Simulation summary

Task: estimate the DFT-r2SCAN result for NdPd3S4 (Pm-3n, #223).
Answer: permittivity at 633 nm (ε1) 8.4 and permittivity at 633 nm (ε2) 16

Task: estimate the DFT-r2SCAN result for ScNiRhSn (F-43m).
Answer: permittivity at 633 nm (ε1) 4.7 and permittivity at 633 nm (ε2) 14

Q: What does DFT-r2SCAN give for Mg3PdBi (P2_1/m, #11)?
A: The permittivity at 633 nm (ε1) is 0.71 and the permittivity at 633 nm (ε2) is 25.

Task: estimate the DFT-r2SCAN result for ScAu2In (P4/mmm, #123).
Answer: permittivity at 633 nm (ε1) -7.1 and permittivity at 633 nm (ε2) 14

Q: What does r²SCAN+rVV10 give for Y5As4Te (Immm, #71)?
A: The permittivity at 633 nm (ε1) is 10 and the permittivity at 633 nm (ε2) is 6.4.

Task: estimate the DFT-r2SCAN result for Y2Pt5Ga (I4mm, #107).
Answer: permittivity at 633 nm (ε1) -0.09 and permittivity at 633 nm (ε2) 30

Task: estimate the DFT-r2SCAN result for cubic Laves phase HoIr2.
Answer: permittivity at 633 nm (ε1) -6.3 and permittivity at 633 nm (ε2) 38

Q: What does DFT-r2SCAN give for Cu7Ag (P4/mmm, #123)?
A: The permittivity at 633 nm (ε1) is -11 and the permittivity at 633 nm (ε2) is 7.7.

Task: estimate the DFT-r2SCAN result for LaHfPt (P4/nmm, #129).
Answer: permittivity at 633 nm (ε1) 1.6 and permittivity at 633 nm (ε2) 19

Q: What does DFT-r2SCAN give for ZrTaC (C2/m)?
A: The permittivity at 633 nm (ε1) is 6.2 and the permittivity at 633 nm (ε2) is 18.

Q: What does DFT-r2SCAN give for BaCa (Pmma, #51)?
A: The permittivity at 633 nm (ε1) is -3.4 and the permittivity at 633 nm (ε2) is 11.

Q: What does DFT-r2SCAN give for Ba2Pd3AgIn4 (P-4m2, #115)?
A: The permittivity at 633 nm (ε1) is -13 and the permittivity at 633 nm (ε2) is 13.

Q: What does DFT-r2SCAN give for SrCaCuAs2 (Cmc21)?
A: The permittivity at 633 nm (ε1) is 5.0 and the permittivity at 633 nm (ε2) is 2.5.

Q: What does DFT-r2SCAN give for Sc3Ga4Ge2 (P-62m, #189)?
A: The permittivity at 633 nm (ε1) is -0.42 and the permittivity at 633 nm (ε2) is 26.

Q: What does DFT-r2SCAN give for HoCd (Pm-3m, #221)?
A: The permittivity at 633 nm (ε1) is 0.19 and the permittivity at 633 nm (ε2) is 17.

Task: estimate the DFT-r2SCAN result for Co3Ga2Ge (Cmmm, #65).
Answer: permittivity at 633 nm (ε1) 5.3 and permittivity at 633 nm (ε2) 15

Task: estimate the DFT-r2SCAN result for Ba2Zn2GeSi (P4mm, #99).
Answer: permittivity at 633 nm (ε1) 16 and permittivity at 633 nm (ε2) 24

Task: estimate the DFT-r2SCAN result for PdAgZn14 (P4/mmm, #123).
Answer: permittivity at 633 nm (ε1) -28 and permittivity at 633 nm (ε2) 21

Task: estimate the r²SCAN+rVV10 result for K3Ag2Cl6 (I4/mmm, #139).
Answer: permittivity at 633 nm (ε1) 2.1 and permittivity at 633 nm (ε2) 0.58

Q: What does DFT-r2SCAN give for TiNbMoMn (F-43m, #216)?
A: The permittivity at 633 nm (ε1) is -6.9 and the permittivity at 633 nm (ε2) is 30.

Task: estimate the DFT-r2SCAN result for LiScTl2 (P4/mmm).
Answer: permittivity at 633 nm (ε1) -7.7 and permittivity at 633 nm (ε2) 26

Task: estimate the DFT-r2SCAN result for YbCu4Ga8 (I4/mmm, #139).
Answer: permittivity at 633 nm (ε1) -19 and permittivity at 633 nm (ε2) 38

Q: What does DFT-r2SCAN give for Sr3In2Ge4 (C2/m, #12)?
A: The permittivity at 633 nm (ε1) is 14 and the permittivity at 633 nm (ε2) is 20.

Task: estimate the DFT-r2SCAN result for SrCa4Mg2 (Cmmm, #65).
Answer: permittivity at 633 nm (ε1) -8.4 and permittivity at 633 nm (ε2) 3.8

Task: estimate the DFT-r2SCAN result for W3Mo4Cr (P4/mmm, #123).
Answer: permittivity at 633 nm (ε1) 3.4 and permittivity at 633 nm (ε2) 29

Task: estimate the DFT-r2SCAN result for Pd3AuSn (C2/c).
Answer: permittivity at 633 nm (ε1) -6.3 and permittivity at 633 nm (ε2) 14

Task: estimate the DFT-r2SCAN result for Ru4Ga3Al (Pmmm).
Answer: permittivity at 633 nm (ε1) -1.3 and permittivity at 633 nm (ε2) 3.8

Task: estimate the r²SCAN+rVV10 result for Y5Ni2Te2 (Cmcm, #63).
Answer: permittivity at 633 nm (ε1) 1.7 and permittivity at 633 nm (ε2) 11

Q: What does DFT-r2SCAN give for Y4GaGe3 (Pmm2, #25)?
A: The permittivity at 633 nm (ε1) is 8.5 and the permittivity at 633 nm (ε2) is 12.

Task: estimate the DFT-r2SCAN result for CaAu2Si2 (I4/mmm, #139).
Answer: permittivity at 633 nm (ε1) 1.8 and permittivity at 633 nm (ε2) 9.5

Q: What does DFT-r2SCAN give for CaPtGe2 (Cmcm, #63)?
A: The permittivity at 633 nm (ε1) is 0.29 and the permittivity at 633 nm (ε2) is 9.1.

Task: estimate the DFT-r2SCAN result for Pt2Ga3 (P-3m1, #164).
Answer: permittivity at 633 nm (ε1) 7.3 and permittivity at 633 nm (ε2) 18